VTaO5 in I4mm, no. 107 / revTPSS / calculated band gap: 0.23 eV
MnNa2N2 in P-3m1, no. 164 / r2SCAN meta-GGA / magnetic moment: 0.49 μB/atom